DFT results

Au₅Sn₂Sb₂ (C2/m) / r²SCAN+rVV10 / calculated band gap with spin-orbit coupling: 0.00 eV
Sn₆TeSe₂S₃ (C2/m) / HSE / calculated band gap with spin-orbit coupling: 0.00 eV
Eu₂NI (R3̄m) / r²SCAN+rVV10 / calculated band gap with spin-orbit coupling: 0.00 eV
Li₄SmTm₃Te₈ (R3̄m) / HSE (remark: 4f levels left out) / calculated band gap with spin-orbit coupling: 1.27 eV
CeVSb3 (Pbcm) / r²SCAN+rVV10 / calculated band gap with spin-orbit coupling: 0.00 eV
NdAuIn (P6̄2m) / r²SCAN (remark: 4f levels left out) / calculated band gap with spin-orbit coupling: 0.00 eV
Ca₂LaAu₂ (P4/mbm) / r²SCAN / calculated band gap with spin-orbit coupling: 0.00 eV
AuSe₂ (P2₁/m) / HSE / calculated band gap with spin-orbit coupling: 0.00 eV
BaPd₂PtAs₂ (I4/mmm) / HSE / calculated band gap with spin-orbit coupling: 0.00 eV
Ti₈ZnBi₂ (C2/m) / r²SCAN / calculated band gap with spin-orbit coupling: 0.00 eV
BaIr₂Sn₄ (Pnma) / r²SCAN / calculated band gap with spin-orbit coupling: 0.00 eV
SrIn2Sn (P21/m) / HSE / calculated band gap with spin-orbit coupling: 0.00 eV